Calculated properties

Crystal, Case, Theory, Remark, Result
"Zn-doped GaP (F-43m, 7.7×10²⁰ cm⁻³, 3.12% of Ga sites substituted)", "periodic array of neutral dopants, at the undoped r2SCAN lattice, no spin-orbit coupling", TASK on r2SCAN geometries, not checked against measurements, Fermi level below the valence band edge 0.220 eV; Fermi level below the conduction band edge 2.556 eV
amorphous Ga-Zn oxide (Ga:Zn = 1:2), "Ga atom (bonded to 4 O; 3.52 Å from the defect) at an O vacancy (charge 0; the missing O was bonded to 1 Ga and 3 Zn; nearest metals Zn at 1.7 Å, Zn at 1.8 Å, Zn at 1.9 Å, Ga at 3.0 Å and Zn at 3.2 Å)", HSE06 on r2SCAN geometries, such values missed their lab check; a learned potential made the glass; includes a lasting rearrangement of the glass, quadrupole coupling C_Q of ⁷¹Ga 11.5 MHz
"thermal ALD of IrSi on Si-terminated IrSi(011) (axes b < a < c) from Ir(C2H4)2Cp, then SiCl4, then H2", "doses: 10 Pa for 2 s then 100 Pa for 10 s then 100 Pa for 10 s, with 5 s purges", a mean-field microkinetic model on r2SCAN+rVV10//rev-vdW-DF2 (worse than guessing on published processes), "this model missed its lab check; growth from the precursor alone may be false; the model has no sink for the precursor's carbon, so any that stays limits growth; no growth of IrSi; that may be false, as this functional puts deposition too far uphill; not yet steady", net Si growth per cycle (300 °C) 0.0068 atoms/nm²
free-standing (001) slab of antipolar orthorhombic (Pbca) ZrO2 with 6 cation layers, "indexed on a 10.1 × 5.3 × 5.1 Å cell, bare, doped with 1 Sr for Zr and 1 O vacancy per 53 Å² cell, dopants in the outermost cation layer", r2SCAN on r2SCAN+rVV10 geometries, not checked against measurements, solution energy (taking up rock-salt SrO and giving off monoclinic ZrO2) -1.166 eV per Sr; change on doping in the vacuum-level step (face near the dopants minus far face) -0.60 eV
gas-phase ligand exchange Cu(iPr-amd) + SiH(CH3)3 → CuH + Si(CH3)3(N(C(CH3)(NCH(CH3)2))(CH(CH3)2)), "iPr-amd: N,N'-diisopropylacetamidinate", transition-state theory with Eckart tunneling on PBE0-D3(BJ)//ωB97X-D3(BJ), not checked against measurements, "log10 of the rate constant in cm³ molecule⁻¹ s⁻¹ (100 °C, high-pressure limit) -16.9; log10 of the rate constant in cm³ molecule⁻¹ s⁻¹ (200 °C, high-pressure limit) -16.8; log10 of the rate constant in cm³ molecule⁻¹ s⁻¹ (300 °C, high-pressure limit) -16.6; log10 of the rate constant in cm³ molecule⁻¹ s⁻¹ (400 °C, high-pressure limit) -16.5"
elementary step Al(CH3CH(CH2)CH3)Cl* → CH3CH(CH2)CH3* + AlCl* over RuAl(110) (Al/Ru-terminated), -, harmonic transition-state theory on optB88-vdW//rev-vdW-DF2, the same calculation in rev-vdW-DF2 missed its lab check on barriers, "log10 of the forward rate constant in s⁻¹ (200 °C) 8.6; log10 of the forward rate constant in s⁻¹ (300 °C) 9.2; log10 of the forward rate constant in s⁻¹ (400 °C) 9.7; log10 of the backward rate constant in s⁻¹ (300 °C, per site at unit coverages) 9.1"
MoCl5(ads) on bare β-phase Ga2O3(010), "coverage 0.73 per nm², intact", RPBE-D3//r2SCAN+rVV10, "not checked against measurements; partly dissociated, with a bond stretched by over 18%; the gap nearly closes, so it's sensitive to the cell and method; the surface is metastable, as it has a lower form; at best metastable, as a reacted form is lower in r2SCAN+rVV10; a bond of the surface opens", adsorption energy (negative if bound) -3.29 eV
originally bare wurtzite ZnO(10-10) on which O has been replaced by 2 F at 0.7 per nm², "recoil ejection of ZnF from the surface, kick along the outward normal to the group ZnF as a whole with ligands that it shared with its neighbours, which has 2 Zn-O, 1 Zn-F and 1 F-Zn bonds to the surface and whose Zn lies 1.36 Å below the highest atom, 1.34 nm² cell at 0 K", RPBE on r2SCAN geometries, not checked against measurements, frozen-atom removal energy (to take neutral ZnF far away with every atom frozen) 4.49 eV